First-principles data

## Si3N4 with an overlayer of SiO2, added Br atom (bonded to 1 Si at 2.19 Å; 1.0 Å into the amorphous SiO2 from the interface) at a Si dangling bond (backed by two N and one O) with added Br (charge 0; 0.2 Å into the amorphous SiO2 from the interface) in a stack
PBEsol ΔSCF on HSE06 geometries results
remark: atoms' shifts narrowly missed their lab check; one small model of the interface
Br 3d5/2 BE vs. amorphous Si3N4 VBM (calibrated to one measured line): 68.70 eV